{"formula": "LaRhTeO6", "sg": "P-31c", "xc": "r²SCAN", "V_zz(La) [×10²¹ V/m²]": -12.4, "La quadrupolar asymmetry parameter η_Q": 0.00, "unsigned quadrupole coupling constant (QCC) of La [MHz]": 61.8, "frequency of the uppermost La NQR line [MHz]": 13.3, "V_zz(Rh) [×10²¹ V/m²]": -0.99, "Rh quadrupolar asymmetry parameter η_Q": 0.00}
{"formula": "Ca9Sn5", "sg": "R-3", "xc": "r²SCAN", "nearest-neighbour Sn–Sn distance [angstrom]": 3.03, "nearest-neighbour bond length d(Ca–Sn) [angstrom]": 3.10}